Computed values

* the gas-phase dissociative electron attachment e⁻ + SiHCl2Br → SiCl2Br⁻ + H: CCSD(T)//ωB97X-D3(BJ) (remark: not checked against measurements) 0 K thermochemical threshold energy 0.88 eV
* gaseous PbCl, name: lead monochloride: ωB97M-V//ωB97X-D3(BJ) Pb 6p contribution to the hole orbital after ionisation without geometry relaxation 89 %, Cl 3p contribution to the hole orbital after ionisation without geometry relaxation 7 %, fraction of the vertically ionized orbital outside the occupied free-atom shells 5 %, r.m.s. radius of the orbital that loses an electron on vertical ionisation 1.9 Å
* ZrO$_2$ (amorphous), reaction Zr-O + NH3 → Zr-NH2 + H-O of one molecule with one Zr-O bond, for the bond with the lowest-energy transition state found: r2SCAN+rVV10 (remark: barely checked against measurements; a learned potential made the glass; probably about 0.2 eV too low, to judge by coupled cluster on molecules; the search is unsure in glasses with a metal; the molecule may have easier ways to react; the attacked bond doesn't fully break; includes the molecule's move from another atom, where it may react more easily) E$_{act}$ with respect to the molecule's most favorable state next to the bond 0.57 eV
* amorphous InGaZnO$_4$ with a low mass density of 4.75 g cm⁻³, O atom (neighbours Ga at 1.91 Å (which has 4 O), In at 1.99 Å (4 O), In at 2.04 Å (5 O); 2.8 Å from the defect) at an O vacancy holding one H (charge +1; as H on metal; the missing O was bonded to 2 In and 1 Ga; nearest metals Ga at 1.8 Å, In at 2.3 Å, In at 2.7 Å, Zn at 3.2 Å and In at 3.5 Å): r2SCAN ΔSCF (remark: not checked against measurements; a learned potential made the glass; without the cell's charged background, about 0.2 eV higher per unit of positive charge) O 1s binding energy relative to the average for oxygen in the defect-free film 0.34 eV
* isolated neutral Cr–Pt atom pair, lowest electronic state found, unrestricted calculation: scalar-relativistic r2SCAN ⟨S²⟩ value at R = 0.7 Å 6.03, ⟨S²⟩ value at R = 0.8 Å 6.03, ⟨S²⟩ value at R = 0.9 Å 6.03, ⟨S²⟩ value at R = 1 Å 6.04, ⟨S²⟩ value at R = 1.1 Å 6.04, ⟨S²⟩ value at R = 1.2 Å 6.01
* the gas-phase reaction HMe-amd → CH3NHC(CH3)N + CH3, HMe-amd: N,N'-dimethylacetamidine: a collision-limit estimate on PBE0-D3(BJ) with Lindemann falloff (remark: not checked against measurements) log k upper limit (base 10, k in s⁻¹) at 300 °C and 100 Pa N$_2$ -9.8
* an isolated pair of neutral Be and V atoms, lowest electronic state found, relative to the separate atoms: scalar-relativistic r2SCAN (remark: not checked against measurements) two-body interaction energy at 0.07 Å separation 11606.3 eV, two-body interaction energy at 0.1 Å separation 6850.3 eV, two-body interaction energy at 0.125 Å separation 4821.3 eV, two-body interaction energy at 0.15 Å separation 3568.3 eV, two-body interaction energy at 0.2 Å separation 2126.8 eV, two-body interaction energy at 0.25 Å separation 1345.4 eV
* solid C13H36Si4 (SMILES C[Si](C)(C)C([Si](C)(C)C)([Si](C)(C)C)[Si](C)(C)C), molecular solid, space group P213, 4 formula units in the primitive cell: rev-vdW-DF2 (remark: this method missed its lab check on differences between like compounds; probably too high, as the crystal has no thermal expansion or disorder) ΔS$_{sub}$(298 K, 1 bar) 201 J/(mol K)
* Al(CH3C(O)CHC(O)CH3)Cl$_2$ adsorbed at the Al/Ir-terminated (110) face of IrAl, acac: acetylacetonate: rev-vdW-DF2 (remark: some starts fell apart, so it may be short-lived) nearest-neighbor distance from adsorbate Al to surface Al 3.13 Å, d$_{min}$(C–Ir), adsorbate C to surface Ir 2.16 Å, d$_{min}$(O–Al), adsorbate O to surface Al 1.90 Å, d$_{min}$(Cl–Ir), adsorbate Cl to surface Ir 2.64 Å, r$_{max}$(C–C), adsorbate-internal bonds 1.52 Å, aluminum–oxygen bond length in the adsorbate 1.80 Å
* NiAl (Pm-3m), slip by [001] on (110), under 3% compressive strain along the plane's normal, counting the work against that constant stress: PBEsol on r2SCAN geometries (remark: not checked against measurements) unstable stacking fault energy γ$_{usf}$ with relaxation only normal to the slip plane 1691 mJ/m²
* P21/c Hf$_{0.5}$Zr$_{0.5}$O$_2$ with 3.12% of the cations replaced by Sc and 3.12% by P, fully relaxed, single Hf$_{15}$Zr$_{15}$ScPO$_{64}$ SQS: r2SCAN+rVV10 (remark: not checked against measurements) shortest lattice parameter of the pseudocubic cell 5.129 Å, second-longest pseudocubic lattice parameter 5.165 Å, largest pseudocubic lattice parameter 5.312 Å
* polar orthorhombic (Pca21) Hf$_{0.5}$Zr$_{0.5}$O$_2$ with Al on 6.25% of the cation sites and compensating vacancies on 1.56% of the O sites, (111) thin film, in-plane biaxial strain +1%, one Hf$_{15}$Zr$_{15}$Al$_2$O$_{63}$ quasirandom supercell, homogeneous ferroelectric switching along the polar/spacer layer-exchange path: r2SCAN+rVV10 (remark: not checked against measurements; the band's highest image may be no saddle; another path to the same state is lower) ΔE$_{sw}$ (switching barrier) 60.9 meV per formula unit